Computed values

| Compound | Symmetry | Case | Functional | Remark | Result |
|---|---|---|---|---|---|
| chalcopyrite ZnSnP2 | I-42d | temperature: 300, mass of: Zn, mass: 112.4 | Boltzmann equation in r2SCAN+rVV10, with Zn's mass set to 112.4 | - | coherence fraction κ_C/(κ_P + κ_C) at 300 K from r2SCAN BTE calculations with one element's mass modified 0.72 %; r2SCAN BTE 4ph share of heat-carrying phonon scattering at T = 300 K with mass substitution on one element 12.9 %; Λ_50 at 300 K (phonon BTE, r2SCAN, mass of one element changed) 327.6 nm; r2SCAN phonon thermal conductivity in the a direction at 300 K from Boltzmann transport theory with one element's mass artificially altered 30.83 W/(m K); phonon thermal conductivity along the b axis at T = 300 K from r²SCAN Boltzmann transport calculations with the mass of one atomic species modified 30.83 W/(m K); c-axis lattice thermal conductivity at 300 K from the Boltzmann transport equation in r2SCAN with the atomic mass of one element altered 32.35 W/(m K) |
| La6ZrO12 | R-3, #148 | - | r²SCAN | - | volume per atom 16.4 Å3/atom |
| monoclinic HfO2 | P21/c, #14 | temperature: 300, grain: 20, mass of: Hf, mass: 91.2 | Boltzmann equation in the hybrid HSE06, with Hf's mass set to 91.2 | - | average lattice thermal conductivity at 300 K from the Boltzmann transport equation (HSE06, mass of one element changed) 12.23 W/(m K); κ_L along the highest-κ_L direction with one element's mass modified (BTE, HSE06, 300 K) 13.07 W/(m K); phonon thermal conductivity κ_ph in the lowest-κ direction at 300 K, from the Boltzmann equation with the HSE06 hybrid functional and a modified mass for one element 10.77 W/(m K); κ_L,max/κ_L,min at 300 K (HSE06 phonon BTE, mass of one element altered) 1.21; mean lattice thermal conductivity κ_l at 300 K from HSE06 Boltzmann transport, with all elements monoisotopic and one assigned a different mass 12.26 W/(m K); HSE06-BTE average phonon linewidth normalized by frequency at 300 K with mass substitution on one element 1.45 % |
| Na2ZnPtO4 | P2/m, #10 | - | G0W0@r2SCAN (with r2SCAN's spin-orbit coupling added) | - | computed min. direct gap (G0W0, incl. SOC) 3.55 eV; computed direct QP gap minus fundamental QP gap (G_0W_0, SOC included) 0.38 eV |
| MgAg5 | Cmmm | (100) surface | r²SCAN | - | E_surf 1.01 J/m^2 |
| NaAlSe2 | I4/mcm, #140 | - | r²SCAN | - | mass per unit volume 3.75 g cm⁻³; signed distance to the hull of all other phases (positive above) 25 meV per atom; crystal binding energy relative to isolated atoms 3.64 eV/atom |
| MgFeTi4O10 | Amm2, #38 | temperature: 300 | r²SCAN | - | fractional four-phonon contribution to the inverse lifetime of heat-carrying phonons at 300 K from Boltzmann transport theory at the r2SCAN level 8.4 %; phonon mean-free-path at a normalised accumulated thermal conductivity of 0.5 at 300 K (Peierls–Boltzmann equation, r²SCAN) 53.5 nm |
| MnFeGaO4 | Imma, #74 | temperature: 300 | HSE | - | four-phonon scattering rate normalized to the total rate for heat-carrying phonons at 300 K (BTE at the HSE06 level) 4.2 %; phonon mean free path at which the normalized cumulative κ_L reaches 0.5 (BTE with HSE06, T = 300 K) 111.9 nm |
| ZnAl2GeN4 | I-42m, #121 | - | phonons at Γ and the response to a field (r2SCAN) | - | static relative permittivity supplied to AMSET 8.8; effective phonon energy for polar optical scattering 94 meV |
| Li2HfN2 | P-3m1, #164 | - | HSE | - | computed E_gap 2.95 eV |
| HfTiC2 | R-3m, #166 | - | the bands' velocities (r2SCAN, with PBEsol's spin-orbit correction) | - | r²SCAN intraband plasma frequency with spin-orbit coupling correction, if any 3.62 eV |
| Ti3Zn2Al2 | Cmmm, #65 | - | r2SCAN, for the best-conducting or the mean polarisation | above a zero of ε1 at 2.03 eV that is too damped to count | lowest plasmon resonance energy (max-conductivity or avg. polarization) 16.29 eV |
| Li2AgGa2(01-12) | R-3m, #166 | - | r²SCAN | - | work function φ 3.50 eV |
| ScB3O6 | C2, #5 | - | strained cells' stresses (r2SCAN+rVV10) | - | longitudinal modulus M passed to AMSET 108 GPa |
| SmCuIn2 | Cmcm | - | r²SCAN | 4f moments left out | net spin moment 0.00 μB per atom |
| MnCoAl2 | Fm-3m, #225 | no spin | r²SCAN | - | volume per atom 11.7 Å3/atom |
| Ba2Ni2Zn(0001) | R-3m, #166 | - | r2SCAN+rVV10 | - | E_surf 0.30 J/m^2 |
| ZnBeSi2N4 | Pc, #7 | - | HSE | - | computed E_gap 6.03 eV |
| Nb3Al2(111) | P4/mbm, #127 | - | r²SCAN | - | E_surf 2.46 J/m^2 |
| SrCaTi2Ge2O10 | P21, #4 | - | HSE | - | computed E_gap 4.53 eV |
| monazite-type LaAsO4 | P21/c, #14 | - | G0W0@r2SCAN (with r2SCAN's spin-orbit coupling added) | - | computed min. direct gap (G0W0, incl. SOC) 7.44 eV; computed direct QP gap minus fundamental QP gap (G_0W_0, SOC included) 0.12 eV |
| Sc3CoC4 | Immm, #71 | - | r²SCAN | - | net spin moment 0.00 μB per atom |
| LaCrO4 | P21/c, #14 | - | r2SCAN+U | - | shear elastic modulus 44 GPa; E-modulus 115 GPa |
| Ga2SiTe | I-42d, #122 | - | r2SCAN with spin-orbit coupling | - | signed inversion gap at the r2SCAN level (positive if normal, negative if inverted) 1.11 eV |